Calculated properties

gaseous SiCl3(OSiMe3), name: trichloro(trimethylsiloxy)silane / G0W0@ωB97X-D3(BJ)//ωB97X-D3(BJ) (remark: not checked against measurements) / binding energy of occupied level 13, counted from the highest, with levels of like energy grouped: 22.4 eV / binding energy of occupied level 14, counted from the highest, with levels of like energy grouped: 23.3 eV / binding energy of occupied level 15, counted from the highest, with levels of like energy grouped: 25.4 eV / binding energy of occupied level 16, counted from the highest, with levels of like energy grouped: 26.3 eV / binding energy of occupied level 17, counted from the highest, with levels of like energy grouped: 31.2 eV
Ta (tantalum) (Im-3m), rhenium replacing tantalum at the 71-degree mixed (1/2)⟨111⟩ dislocation, b = 1/2⟨111⟩, line direction ⟨111⟩, slip plane (110), defect spacing of 8.5 Å along the line / PBEsol / shortest interatomic distance to Re in the bulk crystal: 2.78 Å / Löwdin charge of Re in the bulk: 0.18 e
bare α-Al2O3(0001), F atom (in F4W; bonded to W; one of 2 alike) of the adsorbed product of the step WF5* → WF4* + F* (earlier: WF6 dissociates at its bond to F), coverage 0.73 per nm² / PBEsol ΔSCF on r2SCAN+rVV10 geometries (remark: its lab check passed, but had no case like this; the product may have lower forms; less sure, as electrons probably drifted into a level that the hole pulls down) / F 1s core-level binding energy (CLBE, from the surface's pre-adsorption vacuum level, aligned to one measured peak): 690.36 eV
2H-WSe2 (P63/mmc), vacancy of W next to interstitial H, 2H polytype, at the measured lattice, charge -2, Cs but nearly C2v symmetry, local vibrational mode: the highest of 3 / r2SCAN / fraction of the mode's kinetic energy localized on the defect's H atom: 0.99 / polar angle θ of the displacement relative to c (defect H): 90 °
O vacancy with added N near the interface of amorphous HfO2 on monolayer MoS2, 1.1 Å from interface 1 on the amorphous HfO2 side / HISS (remark: one site in one model; shallow levels aren't counted; the defect moves or rebonds away from this site; a stable charge may be missing; a more oxidized form may be more stable) / most stable charge state for EF at the valence band maximum of monolayer MoS2: 3 e / charge state with the lowest formation energy for EF at the CBM of ML MoS2: 1 e
gaseous Nb(tBu)F4⁺, doublet, cation of: (tert-butyl)tetrafluoroniobium / ωB97X-D3(BJ) (remark: the ion is at best metastable) / maximum F-Nb-F angle: 119 °
Pt(MeCp)Me3 adsorbed on hydroxylated wurtzite ZnO(0001), with 5.6 bridging OH per nm², coverage 0.92 per nm², intact / ωB97M-V//r2SCAN+rVV10 (remark: not checked against measurements; partly dissociated, with a bond stretched by over 18%; the slab has an unscreened polarization field; a bond of the surface opens) / E_slab+ads − E_slab − E_ads,free: -1.36 eV
clean (-111) surface of monoclinic HfO2, recoil ejection of Hf from the surface, kick along the outward normal to the Hf atom, which has 6 Hf-O bonds to the surface and lies 0.91 Å below the highest atom, 1.31 nm² cell at 0 K, one trajectory after a recoil of 17.38 eV, the departing fragment being the kicked atoms with any ligands that hung on them, less any that have broken away / r2SCAN molecular dynamics / Δz(t = 143.48 fs) of the outgoing fragment: 3.53 Å / Δz(t = 187.42 fs) of the outgoing fragment: 4.00 Å / Δz(t = 246.3 fs) of the outgoing fragment: 4.51 Å